Calculated properties

Ca2TaTiO6 (R3), on the lattice of Ca2TaPbO6 / MS-PBEl / electron spin polarization in an energy window around EF: 100 % / maximum local spin moment: 0.788 μ_B
Eu2Zn7Al (P-4m2), uniaxial strain ∥ [110]: +2%, transverse dimensions constant / hybrid DFT (HSE06) / electron spin polarization in an energy window around EF: -2.51 % / maximum local spin moment: 7.004 μ_B / strain energy: 1.797 meV/atom / σ_uniaxial (tensile > 0): 1.355 GPa